r2SCAN+D3(BJ) gives VOCl [C2/m] a magnetization M of 0.67 μB/atom.

v2-sregTM gives Lu2Mn3NiSi4 [C222, No. 21] a magnetization M of 0.46 μB/atom.

r2SCAN+SOC predicts that Fe2InB2 [Cmmm, No. 65] (same cell size and shape as Fe2AlB2) has a magnetization M of 0.58 μB/atom.

r2SCAN meta-GGA predicts that MnAl2Pd9 [P-3m1, No. 164] has a magnetization M of 0.38 μB/atom.

TM gives HfRuVN3 [Imm2] (on the lattice of HfTiVN3) a magnetization M of 0.24 μB/atom.

DFT (PBEsol) gives WMn2Pt [P4/mmm, No. 123] (uniaxial ε_[110] = +1.6%, ε⊥ = 0) a magnetization M of 0.49 μB/atom.

v2-sregTM predicts that Hf2ZrVN4 [P4mm, No. 99] (same cell size and shape as Hf2ZrTiN4) has a magnetization M of 0.25 μB/atom.

DFT-LDA predicts that La2Co2PbSi [P4mm, No. 99] has a magnetization M of 0.25 μB/atom.